Q: What does HSE06 give for a neutral missing Sb atom (v(Sb)) (site 2 of 5) in monoclinic GaIn5PSb5 in Cm, #8 (36-atom cell, from the pure elements) (remark: doubtful: it includes the strain energy of another functional's geometry)?
A: The defect formation enthalpy ΔH_f is 2.6 eV.

Q: What does PBEsol give for neutral La on the Ag site (La(Ag)) in monoclinic Al7Ag2La2Sr in C2/m, #12 (36-atom cell, from the pure elements)?
A: The defect formation enthalpy ΔH_f is 1.8 eV.

Q: What does PET-MAD-S 1.6 (machine-learned potential) give for a neutral Sn-on-Ge antisite (next to 1 Se and 5 Te) in Sn2Ge4SeTe5 in Pm (24-atom cell, from the pure elements)?
A: The defect formation enthalpy ΔH_f is -0.4 eV.

Task: estimate the LDA result for neutral Zn on the Mg site (Zn(Mg)) (site 4 of 4) in trigonal ordered Mg0.5Cd0.125Zn0.375O in P3m1, #156 (48-atom cell, from the pure elements) (remark: doubtful: it includes the strain energy of another functional's geometry).
Answer: defect formation enthalpy ΔH_f 2.1 eV

Task: estimate the PET-OMat-S (machine-learned potential) result for a neutral missing Se atom (v(Se)) (next to 2 Mn and 1 Sn) in monoclinic SnMnSe4 in C2/m, #12 (36-atom cell, from the pure elements) (remark: doubtful: it includes the strain energy of another functional's geometry).
Answer: defect formation enthalpy ΔH_f 0.9 eV

Q: What does r2SCAN give for a neutral P vacancy (next to 3 Fe and 6 Mn) in hexagonal MnFeP in P-62m (27-atom cell, from the pure elements)?
A: The defect formation enthalpy ΔH_f is 2.5 eV.

Task: estimate the PBEsol result for a neutral Ga interstitial (Ga(i)) in orthorhombic ordered GaP0.25As0.25Sb0.5 in Amm2, #38 (32-atom cell, from the pure elements).
Answer: defect formation enthalpy ΔH_f 1.5 eV

Task: estimate the TM result for a neutral La vacancy in Ca3La2 in R-3m (35-atom cell, Ca-rich) (remark: doubtful: it includes the strain energy of another functional's geometry).
Answer: defect formation enthalpy ΔH_f 2.1 eV